Calculated properties

With HISS, we obtain for an N dangling bond (backed by two Si) with Se in place of the N near the interface of Si4O5N2 on Si(001) (4.5 Å into the amorphous Si4O5N2 from interface 2) (remark: one site in one model; not checked against measurements) a passivation reaction energy (negative if exothermic) exchanging atoms with trigonal Se and N2 molecules (Fermi level at mid-gap of Si) of -0.67 eV.

With r²SCAN, we obtain for an N dangling bond (backed by two Si and one Al) with Se in place of the N near the interface of Si3N4 on the polar faces of Al0.25Ga0.75N (1.1 Å into the amorphous Si3N4 from interface 1, the metal face, (0001), of Al0.25Ga0.75N against Si3N4) (remark: one site in one model; not checked against measurements) a passivation reaction energy (negative if exothermic) exchanging atoms with trigonal Se and N2 molecules (Fermi level at mid-gap of Al0.25Ga0.75N) of 0.96 eV.